First-principles data

With r²SCAN, we obtain for HT-TiPtGe [Pnma, no. 62] a bulk elastic modulus of 187 GPa. With PET-OMAD-S+D3(BJ) (machine-learned potential), we obtain for Mg2CdZnO4 [I-42m] a bulk elastic modulus of 125 GPa.